r²SCAN run on NbHfSc2O (P4/mmm) finished: formation enthalpy = -1.17 eV atom⁻¹
HSE run on Li3VCl6 (C2) finished: calculated lowest direct bandgap = 2.99 eV
r²SCAN run on Pr14C14Cl9 (Pc) finished: density of states at the Fermi level = 0.28 per eV per atom
r²SCAN run on TiCu2Te3 (C2/m) finished: α_s (opaque sample) = 58 %, luminous transmittance T_lum for a 10 nm thin film = 31 %, hyperbolic bandwidth = 0.00 eV, ⟨ε_2^inter⟩ (800–2500 nm) = 11
r²SCAN run on Pt3Ca2GeSi4 (P-4m2) finished: modulus of the germanium nuclear quadrupole coupling e²Qq/h = 66.4 MHz, highest zero-field quadrupole resonance frequency of the Ge nuclei = 11.1 MHz
r2SCAN+rVV10 run on PtSO4 (Ibam) finished: DOS effective mass m*_DOS (holes) = 4.2 m₀, N_V (300 K) = 2.2e+20 cm⁻³, energy separation between the two highest valence bands = 0.08 eV
r²SCAN run on Ca3SeF3 (R-3) finished: Se 4p electron count per atom (filled states) = 5.4, mean energy of the filled selenium 4p states measured from the valence band edge = -3.66 eV, F 2p electron count per atom (filled states) = 5.8, mean energy of the filled fluorine 2p states measured from the valence band edge = -7.51 eV
r²SCAN run on Co3Ru (P-6m2) finished: imaginary part of the interband dielectric function at 0.5 eV = 116, imaginary part of the interband dielectric function at 0.75 eV = 109, imaginary part of the interband dielectric function at 1 eV = 63, imaginary part of the interband dielectric function at 1.25 eV = 48, imaginary part of the interband dielectric function at 1.5 eV = 59, imaginary part of the interband dielectric function at 2 eV = 40
r²SCAN run on InNi5Sb (P4/mmm) finished: absorption cross section per unit volume of a small sphere in water from 400 to 700 nm = 23 μm²/μm³, absorption cross section per unit volume of a small sphere in water from 700 to 1350 nm = 3.4 μm²/μm³
HSE run on YbTe3O8 (P-1) finished: calculated band gap E_g = 0.00 eV
r²SCAN run on SnPd9Sb2 (P4/mmm) finished: formation enthalpy = -0.40 eV atom⁻¹
r²SCAN run on InNb(PO4)2 (C2/m) finished: energy above the convex hull = 78 meV/atom, E_coh = 5.55 eV atom⁻¹, density = 3.50 g/cm³
r²SCAN run on Y3Al (Pm-3m) finished: R(450 nm) = 45 %, R(550 nm) = 55 %, R(633 nm) = 65 %, R(650 nm) = 67 %
r2SCAN+rVV10 run on K6NbP4 (P63mc) finished: distance between the nearest niobium and phosphorus atoms = 2.38 angstrom, distance between the nearest potassium and phosphorus atoms = 3.25 angstrom
r²SCAN run on SnNi6Zr (P4/mmm), Sn-119 Mossbauer data finished: isomer shift at Sn nuclei (CaSnO3 or SnO2 standard) = 1.37 mm/s, quadrupole splitting (QS) at the Sn site = -0.03 mm/s, Sn-site V_zz = 0.35 ×10²¹ V/m², (V_xx − V_yy)/V_zz at the Sn site = 0.00
r2SCAN+U run on LaNiO4 (P-1) finished: average net Bader charge per La atom = 2.22 e, average net Bader charge per Ni atom = 1.39 e, average net Bader charge per O atom = -0.90 e